DFT results

Q: What does HSE06 (partly with r2SCAN force constants) + T-matrix and Boltzmann transport give for an indium substitutional on carbon (In_C) in 4H-SiC (4H structure, h site of the C sublattice, defect charge -1, 1 × 10^20 defects per cm³, scattering by free carriers omitted, mean over directions) (remark: the same calculation in r2SCAN missed its lab check on dopants that give free carriers; the defect's scattering is probably a little low; from a small supercell, whose images affect the defect strongly)?
A: The 300 K lattice thermal conductivity with phonon MFPs boundary-limited to 20 nm is 23.7 W/m·K, the 300 K lattice thermal conductivity with phonon MFPs boundary-limited to 100 nm is 47.7 W/m·K and the 300 K lattice thermal conductivity with phonon MFPs boundary-limited to 1000 nm is 75.4 W/m·K.